Computed values

We ran GGA-PBE on wurtzite CdTe (10-10) (thickness t = 15.7 Å) (remark: doubtful: it includes the strain energy of another functional's geometry) and found that its surface energy is 0.17 J/m^2.